[r2SCAN+rVV10 and PBEsol+U] BaFe2Se3 (Pm): elastic modulus c11 = 47.6 GPa, elastic modulus c12 = 25.2 GPa, elastic modulus c13 = 23.5 GPa, elastic modulus c22 = 89.9 GPa, elastic modulus c23 = 34.4 GPa, elastic modulus c33 = 57.9 GPa
[r²SCAN] Cu2SiS3 (Imm2): elastic modulus c44 = 54.1 GPa, elastic modulus c55 = 51.8 GPa, elastic modulus c66 = 24.5 GPa
[r2SCAN+rVV10 and r2SCAN] Cd2Zn2Te3Se (C2): elastic modulus c46 = -0.1 GPa
[r²SCAN] Mg2ZrSnO6 (R3): elastic modulus c15 = -3.9 GPa
[r2SCAN+rVV10 and r2SCAN] MgCd2Se2S (Cmc2_1): elastic modulus c11 = 78.4 GPa, elastic modulus c12 = 48.2 GPa, elastic modulus c13 = 41.2 GPa, elastic modulus c22 = 77.1 GPa, elastic modulus c23 = 40.9 GPa, elastic modulus c33 = 86.2 GPa
[r²SCAN] SrGe6N8 (Imm2): elastic modulus c11 = 204 GPa, elastic modulus c12 = 79.3 GPa, elastic modulus c13 = 39.9 GPa, elastic modulus c22 = 228 GPa, elastic modulus c23 = 64.3 GPa, elastic modulus c33 = 280 GPa
[PBEsol+U] Ba5Ir2O10 (C222_1): elastic modulus c44 = 33.4 GPa, elastic modulus c55 = 36.1 GPa, elastic modulus c66 = 29.2 GPa
[r2SCAN+rVV10 and r2SCAN] Sr2ZnSbAs (Cmc2_1): elastic modulus c11 = 91.2 GPa, elastic modulus c12 = 29.7 GPa, elastic modulus c13 = 30.6 GPa, elastic modulus c22 = 70.5 GPa, elastic modulus c23 = 25.4 GPa, elastic modulus c33 = 68.4 GPa
[r²SCAN] Sr3Mo2N6 (Imm2): elastic modulus c11 = 193 GPa, elastic modulus c12 = 59.8 GPa, elastic modulus c13 = 75.9 GPa, elastic modulus c22 = 186 GPa, elastic modulus c23 = 68.7 GPa, elastic modulus c33 = 50.0 GPa
[r²SCAN] BaCaAl4O8 (Imm2): elastic modulus c11 = 164 GPa, elastic modulus c12 = 48.0 GPa, elastic modulus c13 = 52.3 GPa, elastic modulus c22 = 205 GPa, elastic modulus c23 = 65.0 GPa, elastic modulus c33 = 165 GPa
[r2SCAN+rVV10 and r2SCAN] Tl3TaSe4 (I-43m): elastic modulus c11 = 51.4 GPa, elastic modulus c12 = 13.2 GPa, elastic modulus c44 = 3.8 GPa
[r²SCAN] Bi5CuS8 (C2): elastic modulus c44 = 14.0 GPa, elastic modulus c55 = 25.1 GPa, elastic modulus c66 = 36.4 GPa, elastic modulus c15 = -7.5 GPa, elastic modulus c25 = -3.6 GPa, elastic modulus c35 = -4.5 GPa
[r²SCAN] CdZnSi2P4 (I-4): elastic modulus c11 = 136 GPa, elastic modulus c12 = 60.3 GPa, elastic modulus c13 = 67.6 GPa, elastic modulus c33 = 128 GPa, elastic modulus c44 = 65.9 GPa, elastic modulus c66 = 63.1 GPa
[r²SCAN] half-Heusler HfRhSb (F-43m): elastic modulus c11 = 242 GPa, elastic modulus c12 = 112 GPa, elastic modulus c44 = 75.2 GPa
[r²SCAN] BaW2TeO9 (P21): elastic modulus c46 = -2.9 GPa
[r2SCAN+rVV10 and r2SCAN] InGaSe3 (Cmc2_1): elastic modulus c44 = 2.2 GPa, elastic modulus c55 = 26.1 GPa, elastic modulus c66 = 13.8 GPa
[r2SCAN+U] Ca2W3O8 (Cm): elastic modulus c11 = 220 GPa, elastic modulus c12 = 73.5 GPa, elastic modulus c13 = 105 GPa, elastic modulus c22 = 265 GPa, elastic modulus c23 = 104 GPa, elastic modulus c33 = 299 GPa
[r2SCAN+rVV10 and r2SCAN] Rb2TeSe2 (Cmc2_1): elastic modulus c11 = 37.8 GPa, elastic modulus c12 = 10.9 GPa, elastic modulus c13 = 9.5 GPa, elastic modulus c22 = 34.2 GPa, elastic modulus c23 = 9.6 GPa, elastic modulus c33 = 33.5 GPa
[r²SCAN] Bi2GeO5 (Cmc21): elastic modulus c11 = 136 GPa, elastic modulus c12 = 64.1 GPa, elastic modulus c13 = 34.0 GPa, elastic modulus c22 = 127 GPa, elastic modulus c23 = 18.2 GPa, elastic modulus c33 = 119 GPa
[r²SCAN] Na3LiP2O7 (C2221): elastic modulus c44 = 18.4 GPa, elastic modulus c55 = 40.1 GPa, elastic modulus c66 = 22.6 GPa
[r2SCAN+rVV10 and r2SCAN] HgCd4Se5 (R3m): elastic modulus c11 = 77.9 GPa, elastic modulus c12 = 44.7 GPa, elastic modulus c13 = 40.0 GPa, elastic modulus c33 = 81.8 GPa, elastic modulus c44 = 12.0 GPa, elastic modulus c14 = -6.4 GPa
[r²SCAN] GaSnIrS2 (Cm): elastic modulus c46 = -14.7 GPa
[r²SCAN] BaSrTi2N4 (P4mm): elastic modulus c11 = 196 GPa, elastic modulus c12 = 149 GPa, elastic modulus c13 = 70.2 GPa, elastic modulus c33 = 145 GPa, elastic modulus c44 = 44.9 GPa, elastic modulus c66 = 131 GPa
[r2SCAN+rVV10 and r2SCAN] SrGe3Se4 (Pm): elastic modulus c44 = 26.8 GPa, elastic modulus c55 = 16.8 GPa, elastic modulus c66 = 41.5 GPa, elastic modulus c15 = -4.4 GPa, elastic modulus c25 = 4.1 GPa, elastic modulus c35 = 1.2 GPa
[r²SCAN] Ga8O5(BO4)(BO3)3 (Cm): elastic modulus c11 = 207 GPa, elastic modulus c12 = 112 GPa, elastic modulus c13 = 102 GPa, elastic modulus c22 = 347 GPa, elastic modulus c23 = 104 GPa, elastic modulus c33 = 175 GPa
[r2SCAN+rVV10 and r2SCAN] KSmGeSe4 (P2_1): elastic modulus c44 = 10.0 GPa, elastic modulus c55 = 13.4 GPa, elastic modulus c66 = 14.8 GPa, elastic modulus c15 = -8.1 GPa, elastic modulus c25 = 0.4 GPa, elastic modulus c35 = 2.1 GPa
[r²SCAN] RbZnBe3F9 (P-6c2): elastic modulus c11 = 85.4 GPa, elastic modulus c12 = 35.7 GPa, elastic modulus c13 = 38.8 GPa, elastic modulus c33 = 83.6 GPa, elastic modulus c44 = 23.2 GPa
[r²SCAN] MgZrNi2Bi2 (I-42d): elastic modulus c11 = 184 GPa, elastic modulus c12 = 57.3 GPa, elastic modulus c13 = 54.5 GPa, elastic modulus c33 = 181 GPa, elastic modulus c44 = 54.7 GPa, elastic modulus c66 = 50.7 GPa
[r²SCAN] Li4Al3Ge3O12Cl (P-43n): elastic modulus c11 = 80.9 GPa, elastic modulus c12 = 42.1 GPa, elastic modulus c44 = 40.4 GPa
[r²SCAN] BaB2S4 (Cc): elastic modulus c46 = -3.1 GPa
[r2SCAN+U and HSE06] Ba3Fe2TiO9 (P6_3mc): elastic modulus c11 = 247 GPa, elastic modulus c12 = 88.9 GPa, elastic modulus c13 = 66.8 GPa, elastic modulus c33 = 264 GPa, elastic modulus c44 = 59.5 GPa
[r2SCAN+U] BaNiTeO6 (P312): elastic modulus c11 = 213 GPa, elastic modulus c12 = 89.1 GPa, elastic modulus c13 = 59.5 GPa, elastic modulus c33 = 141 GPa, elastic modulus c44 = 38.4 GPa, elastic modulus c15 = -17.4 GPa